## YAgZn [P-6m2, #187], with the lattice vectors of YAgAl
r2SCAN results
density of electronic states g(E) within roughly 0.4 eV on either side of the Fermi level: 0.677 states/eV per atom
intraband plasma frequency ω_p (isotropic average): 5.074 eV
ħω_p,ab: 5.175 eV
bare c-axis plasma frequency ω_p,c: 4.866 eV
orientation-averaged ρλ product: 11.37 10⁻¹⁶ Ω m²
ρλ perpendicular to the c-axis: 11.55 10⁻¹⁶ Ω m²

## NiAuTe [F-43m]
PBEsol results
intrinsic resistivity at 300 K: 36.6 micro-ohm cm

## Sc4AsS4 [I4/m, #87]
r2SCAN results
density of electronic states g(E) within roughly 0.2 eV on either side of the Fermi level: 0.288 states/eV per atom

## HfZrMoRh [P4mm, #99], 6 GPa
HSE06 results
calculated bandgap: 0.00 eV

## BaMgSe2 [P63/mmc]
HSE12+SOC results
calculated bandgap: 2.81 eV

## WMnNiAl [F-43m, #216]
r2SCAN results
atomic volume: 12.6 A^3/atom

## Sn2Pb2S2TeSe [Pm, #6], +1.2% [100] uniaxial strain
DD-RSH-CAM results
calculated minimum direct band gap: 1.252 eV

## Cs2N3I [P4/mbm, #127]
r2SCAN results
atomic volume: 30.5 A^3/atom

## Ti3Cu2 [I4/mmm, #139], 4 GPa
HSE06 results
remark: without LO-TO splitting
highest Γ-point phonon frequency: 301 cm^-1

## InAl3P2Sb2 [C2, #5]
PBEsol results
hole effective mass (harmonic mean over directions): 0.235 m₀
Hill-averaged shear modulus G_H: 33.31 GPa
E_VRH: 85.28 GPa
Voigt-Reuss-Hill Poisson ratio ν_VRH: 0.280
empirically estimated Vickers hardness: 5.030 GPa

## Cs2Na2Mg4SbAs3 [I4mm, #107], (001) biaxial strain, ε_∥ = -3.6%, ε_⊥ = 0
r2SCAN results
static ε_r: 10.8

## Zn2InHgAl2 [P4mm, #99]
r2SCAN results
excess enthalpy over a mechanical mixture of P4/nmm ZnInAl and P4/nmm ZnHgAl: 1.346 meV/atom

## SrPdP [I41md, #109], -1% [100] uniaxial strain
PBEsol results
remark: without LO-TO splitting
highest Γ-point phonon frequency: 314 cm^-1

## ordered ScSe0.5S0.5 [R-3m, #166]
LDA results
density of electronic states g(E) within roughly 0.2 eV on either side of the Fermi level: 0.489 states/eV per atom
average Fermi velocity: 4.407 10⁵ m/s
total energy with respect to the R3m structure: 12.83 meV/atom

## Ga4NP2Bi [Pmm2]
HSE06 results
ΔH_f: -0.10 eV atom⁻¹

## ordered GaP0.25Sb0.75 [P3m1, #156], with the lattice vectors of In4PSb3
r2SCAN results
remark: without LO-TO splitting
highest Γ-point phonon frequency: 272 cm^-1